formula	system	theory	remark	result
amorphous gallium zinc oxide with an atomic Ga:Zn ratio of 1:1	Ga atom (bonded to 5 O; to 4 O without the defect; 2.39 Å from the defect) at an O vacancy holding two H (charge +2; as one H on metal and a hydroxyl; the missing O was bonded to 2 Ga and 2 Zn; nearest metals Ga at 1.8 Å, Zn at 2.6 Å, Zn at 2.9 Å, Ga at 3.0 Å and Zn at 3.1 Å)	DFT (r2SCAN)	not checked against measurements; a learned potential made the glass; without the cell's charged background, about 0.2 eV higher per unit of positive charge; with the core hole its sign may differ	Ga 1s binding energy shift in the initial-state approximation, relative to the Ga mean in the pristine film 0.04 eV; defect-induced initial-state shift in the Ga 1s binding energy of the same atom 0.36 eV
N₂O on the (111) surface of nickel	-	rev-vdW-DF2	this method missed its lab check on binding energies	G_ads (harmonic), 10 Pa, 200 °C 0.57 eV; G_ads (harmonic), 10 Pa, 300 °C 0.82 eV; G_ads (harmonic), 10 Pa, 400 °C 1.07 eV